Computed values

With GFN1-xTB (tight binding), we obtain for rocksalt silicon carbide a total energy with respect to the R3m structure of 829.1 meV atom⁻¹.